Computed values

Crystal & Space group & Case & Theory & Remark & Result \\
\hline
PtCu₃ & No. 65 & with the lattice vectors of PtPd₃ & r2SCAN & - & density of states within about 0.2 eV of the Fermi energy 0.408 states/eV per atom; ⟨vF⟩ 6.365 10⁵ m/s; direction-averaged Drude plasma frequency 5.867 eV; ρ0λ averaged over transport directions 10.57 10⁻¹⁶ Ω m² \\
WCrSi₂C₄ & No. 156 & with the lattice vectors of WMoSi₂C₄ & rev-vdW-DF2 & - & density of states within about 0.2 eV of the Fermi energy 0.417 states/eV per atom; spin polarization P close to the Fermi level 6.55 %; maximum local spin moment 1.856 Bohr magnetons \\
TiNbAl₆ & No. 123 & - & PBEsol & - & density of states within about 0.2 eV of the Fermi energy 0.291 states/eV per atom; isotropic shear modulus μ (Hill approximation) 102.8 GPa; isotropic Young's modulus in the Voigt–Reuss–Hill (VRH) scheme 240.8 GPa; elastic modulus C11 230.0 GPa; elastic modulus C12 96.46 GPa; elastic modulus C13 48.03 GPa \\
NbMn₄Pb & No. 216 & - & HSE12s & - & density of states within about 0.2 eV of the Fermi energy 0.475 states/eV per atom; spin polarization P close to the Fermi level -6.14 %; isotropic shear modulus μ (Hill approximation) 30.31 GPa; isotropic Young's modulus in the Voigt–Reuss–Hill (VRH) scheme 77.76 GPa; elastic modulus C11 85.47 GPa; elastic modulus C12 46.72 GPa \\
C15 TaV2 & Fd-3m & -1.6% biaxial strain in the (111) plane & r2SCAN & - & density of states within about 0.2 eV of the Fermi energy 1.372 states/eV per atom; strain energy per atom 3.380 meV per atom; ⟨σ∥⟩ (tension positive) -3.359 GPa \\
Ta₂Ti₂Ru & No. 139 & - & HSE06 & - & density of states within about 0.2 eV of the Fermi energy 0.895 states/eV per atom \\
PbSi₃C₃Sn & No. 6 & -1% (001) biaxial strain & PBEsol & - & density of states within about 0.2 eV of the Fermi energy 0.280 states/eV per atom; strain energy per atom 2.428 meV per atom; ⟨σ∥⟩ (tension positive) -2.532 GPa \\
TiTaAlC & No. 187 & - & PBEsol & - & density of states within about 0.2 eV of the Fermi energy 0.346 states/eV per atom \\
Mo8FeW & P-1 & - & PBEsol & not the ground state & density of states within about 0.2 eV of the Fermi energy 0.696 states/eV per atom; spin polarization P close to the Fermi level 11.05 %; isotropic shear modulus μ (Hill approximation) 119.5 GPa; isotropic Young's modulus in the Voigt–Reuss–Hill (VRH) scheme 312.5 GPa; maximum local spin moment 2.312 Bohr magnetons; ν_VRH 0.308 \\
SrPd₂Zn & No. 166 & - & r2SCAN & - & density of states within about 0.2 eV of the Fermi energy 0.330 states/eV per atom; ⟨vF⟩ 7.341 10⁵ m/s; direction-averaged Drude plasma frequency 5.180 eV; Drude ħω_p (ab-plane component) 5.729 eV; intraband plasma energy for polarisation parallel to the c axis 3.853 eV; ρ0λ averaged over transport directions 16.79 10⁻¹⁶ Ω m² \\
stannous telluride & No. 166 & with the lattice vectors of PtTe & r2SCAN+rVV10 & - & density of states within about 0.2 eV of the Fermi energy 0.188 states/eV per atom; ⟨vF⟩ 7.950 10⁵ m/s \\
CaNi₃ZnAl & No. 10 & - & PBEsol & - & density of states within about 0.2 eV of the Fermi energy 0.564 states/eV per atom; isotropic shear modulus μ (Hill approximation) 59.05 GPa; isotropic Young's modulus in the Voigt–Reuss–Hill (VRH) scheme 151.1 GPa; direction-averaged Drude plasma frequency 4.577 eV; ρ0λ averaged over transport directions 11.61 10⁻¹⁶ Ω m²; ν_VRH 0.280 \\
PtPd₂ & No. 164 & +2% (0001) biaxial strain & HSE12s & - & density of states within about 0.2 eV of the Fermi energy 1.142 states/eV per atom; ⟨vF⟩ 4.095 10⁵ m/s; strain energy per atom 8.191 meV per atom; ⟨σ∥⟩ (tension positive) 4.475 GPa \\
Sr2MgAl & P4mm & - & PBEsol & doubtful & density of states within about 0.2 eV of the Fermi energy 0.849 states/eV per atom \\
LuAl & No. 221 & - & HSEsol & - & density of states within about 0.2 eV of the Fermi energy 0.311 states/eV per atom; ⟨vF⟩ 8.391 10⁵ m/s \\
Ta2VSi6 & C222 & - & HSE06 & - & density of states within about 0.2 eV of the Fermi energy 0.286 states/eV per atom \\
CoZn & No. 221 & - & AM05 & - & density of states within about 0.2 eV of the Fermi energy 1.449 states/eV per atom; ⟨vF⟩ 2.107 10⁵ m/s; spin polarization P close to the Fermi level -79.18 %; isotropic shear modulus μ (Hill approximation) 84.73 GPa; isotropic Young's modulus in the Voigt–Reuss–Hill (VRH) scheme 223.3 GPa; elastic modulus C11 242.1 GPa \\
SrMg₂Cu & No. 160 & with the lattice vectors of SrMg₂Pt & WC & - & density of states within about 0.2 eV of the Fermi energy 0.657 states/eV per atom; ⟨vF⟩ 5.545 10⁵ m/s \\
Al₄N₃P & No. 156 & - & rev-vdW-DF2 & - & density of states within about 0.2 eV of the Fermi energy 0.052 states/eV per atom \\
SrLaAgCu & No. 216 & - & LDA & - & density of states within about 0.2 eV of the Fermi energy 0.718 states/eV per atom; ⟨vF⟩ 4.248 10⁵ m/s \\
Zr₂N & No. 164 & - & HSE06 & - & density of states within about 0.2 eV of the Fermi energy 0.626 states/eV per atom; ⟨vF⟩ 3.401 10⁵ m/s \\
Sr₂IrPdN₂ & No. 47 & - & SCAN+rVV10 & - & density of states within about 0.2 eV of the Fermi energy 0.333 states/eV per atom \\
CaLaPdCu & Amm2 & - & OFR2 & - & density of states within about 0.2 eV of the Fermi energy 0.695 states/eV per atom; ⟨vF⟩ 3.766 10⁵ m/s \\
SrMgIn₂Zn₂ & No. 164 & with the lattice vectors of SrMgAg₂Zn₂ & optB88-vdW & - & density of states within about 0.2 eV of the Fermi energy 0.378 states/eV per atom \\
α-nickel sulphide & - & - & r2SCAN & - & density of states within about 0.2 eV of the Fermi energy 0.626 states/eV per atom \\
Y₃Pd₂Cu & No. 123 & - & rVV10 & - & density of states within about 0.2 eV of the Fermi energy 0.618 states/eV per atom \\
VNbC & No. 160 & - & SOGGA & - & density of states within about 0.2 eV of the Fermi energy 0.832 states/eV per atom; ⟨vF⟩ 2.765 10⁵ m/s; direction-averaged Drude plasma frequency 3.891 eV; Drude ħω_p (ab-plane component) 3.778 eV; intraband plasma energy for polarisation parallel to the c axis 4.108 eV; ρ0λ averaged over transport directions 9.954 10⁻¹⁶ Ω m² \\
Sn₂TaS₃Te₃ & No. 156 & - & HSE12s & - & density of states within about 0.2 eV of the Fermi energy 0.446 states/eV per atom \\
Rh3Sn & P63/mmc & - & r2SCAN & - & density of states within about 0.2 eV of the Fermi energy 0.795 states/eV per atom \\
ScAuGe & P63mc & -0.5% uniaxial strain along [11-20] & PBEsol & - & density of states within about 0.2 eV of the Fermi energy 0.312 states/eV per atom; strain energy per atom 0.178 meV per atom; uniaxial stress (tension positive) -0.627 GPa \\
HfZrCoNi & Amm2 & +2% biaxial strain in the (001) plane, other dimensions held & HSE06 & - & density of states within about 0.2 eV of the Fermi energy 0.650 states/eV per atom; ⟨vF⟩ 3.416 10⁵ m/s; strain energy per atom 13.38 meV per atom; ⟨σ∥⟩ (tension positive) 6.338 GPa \\
RhCuTe₄ & No. 10 & at a pressure of 8 GPa & OFR2 & - & density of states within about 0.2 eV of the Fermi energy 0.443 states/eV per atom \\